DFT results

LAK on r2SCAN geometries predicts that an O atom (bonded to 3 In; 3.80 Å from the defect) at an O vacancy holding one H (charge -1; as H on metal; the missing O was bonded to 2 In and 1 Zn; nearest metals In at 1.6 Å, In at 1.8 Å, Zn at 2.3 Å, In at 3.2 Å and In at 3.3 Å) in amorphous indium zinc oxide with an atomic In:Zn ratio of 1:1 (remark: such values missed their lab check; a learned potential made the glass; the structure isn't a minimum in HSE06; it may ionize in a larger cell; metals trap two of the electrons, and in HSE06 such forms are almost never as stable as charge +1) has an oxygen-17 quadrupolar coupling C_Q of 5.04 MHz.